| Crystal | Space group | Case | Theory | Remark | Fermi contact hyperfine parameter a of ¹¹⁵In [MHz] | ¹¹⁵In dipolar hyperfine coupling T (A∥ = A<sub>iso</sub> + 2T) [MHz] |
|---|---|---|---|---|---|---|
| bixbyite In<sub>2</sub>O<sub>3</sub> | Ia-3 | N–Zn defect pair (NO–ZnIn), charge +1, spin 1/2, on the In site with 6 O at a mean 2.19 Å, about C1 symmetry, nucleus: In with 5 O at 2.16 to 2.20 Å and 1 N at 2.27 Å, 2.27 Å from the atom with the most spin | hybrid DFT (HSE06) | the isotropic part lacks core polarization | -109 | 3.81 |
| InGaZnO<sub>4</sub> | P2/m | Re atom occupying a Ga lattice site (ReGa), Ga and Zn ordered in rows, charge +1, spin 3/2, about C1 symmetry, nucleus: In with 6 O at 2.14 to 2.24 Å, 3.64 Å from the atom with the most spin | r2SCAN on HSE06 geometries | the isotropic part lacks core polarization | 43.3 | 1.52 |
| zinc-blende InP | F-43m | P on In's site next to a vacancy of In, charge 0, spin 1/2, about Cs symmetry, nucleus: In with 4 P at 2.55 to 2.57 Å, 2.55 Å from the atom with the most spin | DD-PBE0 on HSE06 geometries | a lower, rearranged state exists; the isotropic part lacks core polarization | -89.6 | -1.46 |
| wurtzite GaN | - | In–F defect pair (In<sub>Ga</sub>–F<sub>i</sub>), charge 0, spin 1/2, about C1 symmetry, nucleus: In with 4 N at 2.12 to 2.14 Å, part of the defect, 3.44 Å from the atom with the most spin | hybrid DFT (HSE06) | this charge is never the stable one; the isotropic part lacks core polarization | -1.33 | 0.34 |
| rutile SnO2 | P42/mnm | In on Sn's site next to In on Sn's site, charge 0, spin 1, about Cs symmetry, nucleus: In with 6 O at 2.07 to 2.30 Å, part of the defect, 2.25 Å from the atom with the most spin | r2SCAN on HSE06 geometries | the isotropic part lacks core polarization | -52.8 | -1.05 |
| beta-Ga2O3 | C2/m | In on Ga's site next to Mg on Ga's site, charge +1, spin 1, on the Ga site with 6 O at a mean 2.00 Å and the Ga site with 6 O at a mean 2.00 Å, about C1 symmetry, nucleus: In with 6 O at 2.07 to 2.20 Å, part of the defect, 3.66 Å from the atom with the most spin | r2SCAN on HSE06 geometries | the isotropic part lacks core polarization | -7.38 | 0.36 |
| zincite (ZnO) | - | In–N defect pair (InZn–NO), charge +1, spin 1/2, about C1 symmetry, nucleus: In with 3 O at 2.05 to 2.07 Å and 1 N at 2.07 Å, part of the defect, 2.07 Å from the atom with the most spin | DD-PBE0 on HSE06 geometries | the isotropic part lacks core polarization | -216 | 3.82 |